{"formula": "ordered Hf₀.₅Zr₀.₅O₂", "sg": "#7", "case": "Al incorporated on the Hf sublattice, net spin 1 μB at charge 0 and 0 μB at charge -1", "xc": "hybrid DFT (HSE06)", "remark": "the same atoms are lower as another defect; from an extrapolated curve; such values missed their lab check", "reorganisation energy λ for q = 0, starting at the q = -1 equilibrium geometry [eV]": 1.27, "Huang–Rhys factor S for relaxation in charge state 0 from the geometry of charge state -1": 37}
{"formula": "wurtzite GaN", "sg": "P63mc", "case": "interstitial Fe, net spin 4 μB at charge +2 and 3 μB at charge +1", "xc": "DFT (r2SCAN)", "remark": "such values missed their lab check", "reorganisation energy λ for q = +2, starting at the q = +1 equilibrium geometry [eV]": 0.65, "Huang–Rhys factor S for relaxation in charge state +2 from the geometry of charge state +1": 25, "effective phonon energy ħΩ in charge state +2, along the +2/+1 configuration coordinate [meV]": 21, "reorganisation energy λ for q = +1, starting at the q = +2 equilibrium geometry [eV]": 0.75, "Huang–Rhys factor S for relaxation in charge state +1 from the geometry of charge state +2": 26, "effective phonon energy ħΩ in charge state +1, along the +2/+1 configuration coordinate [meV]": 24}